- trimolybdenum phosphide (space group I-42m), selenium dopant on a phosphorus site, doped with 25% selenium: optB86b-vdW density of states within about 0.4 eV of the Fermi level 0.746 states/eV per atom
- AlCo7 (space group Fm-3m): DFT-LDA density of states within about 0.4 eV of the Fermi level 1.534 states/eV per atom, spin polarisation near the Fermi level -42.25 %, largest spin moment on one atom 1.360 μB